Calculations on the gas-phase ligand exchange Rh(CH2CHCH2)3 + TiCl4 → Rh(CH2CHCH2)2Cl + Ti(CH2CHCH2)Cl3 with PBE0-D3(BJ)//ωB97X-D3(BJ) (remark: not checked against measurements) yield a reaction enthalpy ΔHr (298 K) of 80.9 kJ/mol.
With a mean-field microkinetic model on rev-vdW-DF2 (worse than guessing on published processes), we obtain for thermal ALD of TiSi2 on Si-terminated C49-TiSi2(021) (axes a < c < b) from Ti(CH3)2Cp2, then SiHCl3, then H2 (doses: 10 Pa for 2 s then 100 Pa for 10 s then 100 Pa for 10 s, with 5 s purges) (remark: this model missed its lab check; the model has no sink for the precursor's carbon, so any that stays limits growth; some by-products' volatility is assumed; no growth of TiSi2, with solid SiC favoured; that may be false, as this functional puts deposition too far uphill) a net Si deposition per ALD cycle at 100 °C of 0.00 atoms/nm², a net Ti deposition per ALD cycle at 100 °C of 0.00 atoms/nm², a net Si deposition per ALD cycle at 200 °C of -0.019 atoms/nm² and a net Ti deposition per ALD cycle at 200 °C of -0.0096 atoms/nm².
With HSE06, we obtain for B on Ga's site next to a vacancy of Ga in zinc-blende GaAs (F-43m) (charge -1, spin 1, about Cs symmetry, nucleus: As with 1 B at 2.12 Å and 2 Ga at 2.50 Å, with the most spin) an eQV_zz/h at the ⁷⁵As nucleus of 44.8 MHz, an EFG asymmetry parameter η of 0.25, a Voronoi spin population of the atom of 0.411 electrons, an integrated s spin density inside the atomic PAW sphere of 0.018 electrons and a net p-electron spin within the atom's projector augmented-wave sphere of 0.210 electrons.
With PBE0-D3(BJ) on r2SCAN+rVV10 geometries, we obtain for the reaction Al-O + HCl → Al-Cl + H-O of one molecule with one Al-O bond in Al₃O₃N glass (at one 1.72 Å bond picked as typical, with the attacked Al bonded to 3 O and 1 N, and the leaving O to 3 Al at angles of 109° and 144° to the bond) (remark: a learned potential made the glass; the molecule falls apart with no barrier; the attacked bond doesn't fully break) a calculated supercell band gap at Γ in the product state of 5.26 eV.
Calculations on a C atom (in C2H6Ga; bonded to 3 H and Ga; one of 2 alike) of reacted GaMe3 (split into C2H6Ga (on O) and CH3 (on Al)) on clean surface of Al₂O₃ in the amorphous phase (coverage 0.90 per nm²) with HSE06 ΔSCF on r2SCAN+rVV10 geometries (remark: its lab check passed, but had no case like this; one small patch, and a learned potential made the glass; other products may be lower) yield a binding energy Eb of the carbon 1s level with respect to the vacuum level of the surface without adsorbates (calibrated to one measured line) of 289.23 eV.
With r2SCAN, we obtain for a Ga atom (bonded to 4 O; 3.88 Å from the defect) at interstitial H (charge -1; as a hydroxyl; nearest metals Ga at 2.4 Å, Ga at 2.5 Å, Ga at 2.7 Å, Ga at 2.9 Å and Ga at 3.2 Å) in Ga₂O₃ in the amorphous phase (remark: such values missed their lab check; a learned potential made the glass; metals trap two of the electrons; includes a lasting rearrangement of the glass) a ⁷¹Ga quadrupole coupling C_Q (eQV_zz/h) of 15.4 MHz and an EFG asymmetry parameter η of 0.89.
Calculations on the Ag–vacancy complex (Ag_Zn–V_Zn) in B4 ZnO (charge -2, spin 1/2, about Cs symmetry, nucleus: O with 2 Zn at 1.89 Å and 1 Ag at 1.97 Å, 1.97 Å from the atom with the most spin) with DD-PBE0 on HSE06 geometries (remark: the sign means little, as η is near 1) yield a ¹⁷O quadrupolar coupling constant CQ of 6.04 MHz.
With PBEsol, we obtain for germanium diffusion along the CSL heterointerface of Rh(111) and Al-terminated α-phase Al₂O₃(0001) (matched at 3:1 surface cells, rotated by 30°, Al2O3 strained by -2.2% and -2.2%) (remark: the same calculation in r2SCAN missed its lab check; an idealized interface; the cell's two interfaces act on each other across the thin layer) a segregation energy, E_seg, with respect to the most stable bulk site in Rh (negative for attraction) of -0.31 eV.
Calculations on hydrogen interstitial defect in a-Ga-Zn-O, Ga/Zn = 2/1 (mean over samples) with HISS + transition-state theory with r2SCAN prefactors (remark: a learned potential made the glass; the activation energy is too high, to judge by measurements) yield a log₁₀ Dq (cm² s⁻¹), q = +1, at 100 °C of -19.2 and a log₁₀ Dq (cm² s⁻¹), q = +1, at 200 °C of -15.4.
Calculations on the Sc–vacancy complex (Sc_Mg–V_O) in rock-salt MgO (in its lowest form at each charge) with DD-r2SCAN (remark: the pair may not be bound; not checked against measurements) yield a transition level ε(2+/+) measured from the VBM of 4.35 eV, a pressure coefficient of ε(+2/+1) − EV of -13 meV/GPa and a pressure coefficient of EC − ε(+2/+1) of 78 meV/GPa.
With rev-vdW-DF2, we obtain for the band of the scissor of SiH2 bonded to Si (mixed with the scissor of SiH2 bonded to two Si; one mode per cell) at the reacting site after the step Si2H6(g) → Si2H5* + H* (at the two atoms of one dimer (bare Si and bare Si)) on adsorbate-free Si(001)-(2x1) (2.4 nm² cell) (remark: not checked against measurements; the product may have lower forms) an IR intensity per cell with the field normal to the surface of 1.4 km/mol.
With r2SCAN+rVV10, we obtain for a short-circuited HfN(111)/Ga₀.₆₇Sc₀.₃₃N(0001)/HfN(111) capacitor with a wurtzite film and N-terminated electrodes (8 cation planes thick, ordered alloy with zigzag chains of the rarer cation, rock-salt HfN strained to fit the film, abrupt single-domain model) (remark: this method missed its lab check; an electrode reconstructed; includes any change in the interface's bonding) an n-type Schottky barrier for P away from the electrode relative to P toward it of 1.58 eV and an effective screening length of the metal–ferroelectric interface of 0.068 Å.
With HSE06 on r2SCAN geometries, we obtain for an extra Co atom in amorphous SnO2 (charge +2, mean over cells) (remark: not checked against measurements; a learned potential made the glass; a lower path may be missing) a migration energy barrier to a distance of 10 Å, referenced to the lowest site of 2.86 eV.
Calculations on aqueous Si-O bond rupture in the Si(NH₂)(OH)₂-OSiH₃ cluster model of Si oxynitride with H₃PO₄ and H₃O⁺ as co-reactants (3 further explicit waters, etchant at 1 mol/L, its parts already together, associative path) with PBE0-D3(BJ)/SMD//B3LYP-D4 (remark: this method missed its lab check) yield a ΔG(separated reactants → reactant complex) at 25 °C of -19.7 kJ/mol, a Gibbs free energy of the first transition state (Si-O bond formation) relative to the separated reactants at 25 °C of 17.5 kJ/mol, a free-energy difference at 25 °C (first intermediate, an adduct, minus separated reactants) of -2.1 kJ/mol, a Gibbs energy of the Si–O bond-forming transition state (TS2) at 25 °C measured from the reactants at infinite separation of 39.3 kJ/mol, a second-intermediate free energy referenced to the free reactants (adduct, 25 °C) of 0.5 kJ/mol and a Gibbs free energy change at 25 °C from the isolated reactants to the third transition state (transfer of hydrogen) of 0.5 kJ/mol.
Calculations on an O atom (of a hydroxyl; neighbours Ga at 2.19 Å (which has 6 O), In at 2.25 Å (5 O), In at 2.31 Å (6 O); H at 0.971 Å; 0.97 Å from the defect) at interstitial H (charge +1; as a hydroxyl; nearest metals Ga at 2.5 Å, In at 2.6 Å, Ga at 2.6 Å, In at 2.6 Å and Ga at 2.7 Å) in amorphous In-Ga oxide (In:Ga = 1:5) with LAK ΔSCF on r2SCAN geometries (remark: a learned potential made the glass; without the cell's charged background, about 0.2 eV higher per unit of positive charge) yield an O 1s core-level binding energy shift relative to the O average in the defect-free film of 1.64 eV.
Calculations on SiH₂I₂ on NbSi₂(101̄2) with Si termination and an Br precoverage of 6.5 per nm² (1.53 nm² cell) with optB88-vdW//rev-vdW-DF2 (remark: the same calculation in rev-vdW-DF2 missed its lab check on clean surfaces; the surface itself rearranges; an adsorbate has partly split; an adsorbed state may be short-lived; it may split as it lands; it binds differently on the clean surface) yield a change in adsorbate binding energy from the clean surface (positive = weakened, negative = strengthened) of 0.90 eV.